Computed values

Compound; Space group; Case; Theory; Result
SrFeIrP2; I-4m2; -; MACE-MPA-0 (machine-learned potential); lowest optical phonon frequency at Γ (imaginary shown as negative) 90.58 cm-1
LaAgIn2; R3m; -; HSE06; lowest optical phonon frequency at Γ (imaginary shown as negative) 80.26 cm-1
ordered GeS0.25Se0.25Te0.5; R3m; (0001) biaxial strain, ε = -1.5%; PET-OMat-S (machine-learned potential); lowest optical phonon frequency at Γ (imaginary shown as negative) 40.64 cm-1
Ti2SnPtS8; P3m1; -; r2SCAN+rVV10; lowest optical phonon frequency at Γ (imaginary shown as negative) 19.93 cm-1
LiZrRuSb; F-43m; -; PBEsol; "lowest optical phonon frequency at Γ (imaginary shown as negative) 175.9 cm-1; average lattice thermal conductivity at room temperature 18.10 W m⁻¹ K⁻¹; orientation-averaged phonon thermal conductivity at room temperature for isotopically pure material 19.73 W m⁻¹ K⁻¹; mean electronic dielectric constant ε∞ 18.28; directionally averaged long-wavelength refractive index 4.276; Δn (ne − no) 0.000"
ordered CsCuClI0.5Br0.5; Amm2; uniaxial [001] strain of +1.5%; PET-MAD-S 1.6 (machine-learned potential); lowest optical phonon frequency at Γ (imaginary shown as negative) 38.03 cm-1
Sc2Ti3N4; P-3m1; -; PBEsol; lowest optical phonon frequency at Γ (imaginary shown as negative) 70.57 cm-1
GaAl5SbAs5; P3m1; (0001) biaxial strain, ε = -4.5%; HSE06; lowest optical phonon frequency at Γ (imaginary shown as negative) 38.43 cm-1
Sc4TiVNi6; C2/m; -; PET-OMAD-S (machine-learned potential); lowest optical phonon frequency at Γ (imaginary shown as negative) 42.40 cm-1
magnesium germanium diphosphide (MgGeP2); I-42d; shear strain of +2.25% between the [100] and [001] directions; PBEsol; lowest optical phonon frequency at Γ (imaginary shown as negative) 99.17 cm-1
2H-tungsten(IV) telluride; P6_3/mmc; uniaxial [0001] strain of +0.8%; rVV10; lowest optical phonon frequency at Γ (imaginary shown as negative) 19.74 cm-1
full-Heusler NbFe2Al; Fm-3m; +1% biaxial strain in the (110) plane; r²SCAN; lowest optical phonon frequency at Γ (imaginary shown as negative) 237.7 cm-1